compound; space group; case; method; remark; result
tetragonal BeCdSi2P4; I-4; -; r²SCAN; -; static ε_r 11.2
monoclinic Sr6Y2Ga4O15; C2; hole-type charge carriers; HSE06 + SOC; The holes are so heavy that they may hop rather than move in bands, which the calculation assumes; "thermoelectric power (TEP) at 600 K with doping of 1e+18 per cubic centimetre 824 μV K⁻¹; thermoelectric power (TEP) at 600 K with doping of 1e+19 per cubic centimetre 626 μV K⁻¹; thermoelectric power (TEP) at 600 K with doping of 1e+20 per cubic centimetre 428 μV K⁻¹; thermoelectric power (TEP) at 600 K with doping of 1e+21 per cubic centimetre 233 μV K⁻¹"